First-principles data

According to r2SCAN+U, Sr2FeAlO5 (Cmc2_1) has a field gradient Vzz (Fe) of 4.75 ×10²¹ V/m², a field gradient's asymmetry (Fe) of 0.27, a field gradient Vzz (Al) of 2.03 ×10²¹ V/m², a field gradient's asymmetry (Al) of 0.08, a quadrupole coupling size (Al) of 7.20 MHz and a highest NQR line (Al) of 2.16 MHz.
According to r2SCAN+rVV10, C10H11NOS (P-1) has an electrons per atom (filled shells, C 2p) of 2.8, a band centre from the valence band top (filled shells, C 2p) of -4.89 eV, an electrons per atom (filled shells, H 1s) of 0.7, a band centre from the valence band top (filled shells, H 1s) of -5.35 eV, an electrons per atom (filled shells, O 2p) of 4.7 and a band centre from the valence band top (filled shells, O 2p) of -2.94 eV.